Calculated properties

Q: What does GGA-PBE give for L12 Pt3In (Pm-3m)?
A: The formation energy per atom is -0.35 eV/atom.

Task: estimate the r²SCAN result for CaCuN (Pmmm).
Answer: formation energy per atom -0.64 eV/atom

Task: estimate the r²SCAN result for monoclinic dicalcium magnesium disilicate (No. 15).
Answer: formation energy per atom -3.16 eV/atom
Experiment gives Ca2MgSi2O7 (akermanite, P-421m) a formation enthalpy of -3877.2 kJ/mol, or -3.3487 eV/atom (298 K).

Task: estimate the GGA-PBE result for eitelite Na2Mg(CO3)2.
Answer: formation energy per atom -1.88 eV/atom

Task: estimate the GGA-PBEsol result for monoclinic Ra2AcNbO6 (No. 12).
Answer: formation energy per atom -2.98 eV/atom

Task: estimate the GGA-PBE result for tetragonal CsMg4Sb3 (No. 123).
Answer: formation energy per atom -0.51 eV/atom

Q: What does r²SCAN give for orthorhombic W2ReB3 (No. 63)?
A: The formation energy per atom is -0.27 eV/atom.

Q: What does r²SCAN+rVV10 give for orthorhombic thallium fluoride (No. 63)?
A: The formation energy per atom is -1.87 eV/atom.
When TlF (Pbcm) is measured, the formation enthalpy is -325 kJ/mol, or -1.68 eV/atom (298 K).

Q: What does r²SCAN give for tetragonal CaLaFeO4 (No. 107)?
A: The formation energy per atom is -2.86 eV/atom.

Q: What does GGA-PBE give for LiBaSrAlO4 (Cmc21)?
A: The formation energy per atom is -2.63 eV/atom.

Q: What does GGA-PBE give for monoclinic Ba2AuP2 (No. 12)?
A: The formation energy per atom is -0.92 eV/atom.

Task: estimate the r²SCAN+rVV10 result for cubic Nd3Zn3Ge4 (No. 220).
Answer: formation energy per atom -0.58 eV/atom

Q: What does r²SCAN give for hexagonal BaIr2Zn3 (No. 191)?
A: The formation energy per atom is -0.22 eV/atom.

Q: What does r²SCAN give for Cr2UO6 (P-31m)?
A: The formation energy per atom is -2.81 eV/atom.

Task: estimate the GGA-PBE result for tetragonal zinc cyanamide (No. 122).
Answer: formation energy per atom -0.05 eV/atom

Q: What does HSE give for tetragonal calcium thioaluminate (No. 82)?
A: The formation energy per atom is -1.53 eV/atom.

Task: estimate the GGA-PBE result for monoclinic tungsten disulfide (No. 12).
Answer: formation energy per atom -0.66 eV/atom
Experimentally, WS2 (P63/mmc) has a formation enthalpy of -259.41 kJ/mol, or -0.89619 eV/atom (298 K).

Q: What does r²SCAN give for hexagonal YAuSi (No. 187)?
A: The formation energy per atom is -0.91 eV/atom.

Task: estimate the r²SCAN+D3 result for orthorhombic Cd(OH)2·H2O (No. 31).
Answer: formation energy per atom -1.13 eV/atom

Task: estimate the r²SCAN result for Li7Si2O6(AsO4) (Pmn21).
Answer: formation energy per atom -2.46 eV/atom

Task: estimate the r²SCAN result for Cs2GeF6 (Fm-3m).
Answer: formation energy per atom -3.02 eV/atom

Task: estimate the r²SCAN+rVV10 result for cubic BaLu2O4 (No. 227).
Answer: formation energy per atom -3.58 eV/atom

Q: What does r²SCAN+U+rVV10 give for VF3 (R-3c)?
A: The formation energy per atom is -3.19 eV/atom.
Experiment gives VF3 (R-3c) a formation enthalpy of -319 kcal/mol (298 K).

Task: estimate the r²SCAN result for tetragonal HfNiIr2 (No. 123).
Answer: formation energy per atom -0.72 eV/atom